Computed values

With r2SCAN+rVV10, we obtain for C10H12IN3O in P-1 an energy of formation of -0.17 eV per atom.

With r2SCAN, we obtain for LuEuLiSe3 in C2/m, no. 12 a volume of 24.1 Å³ per atom.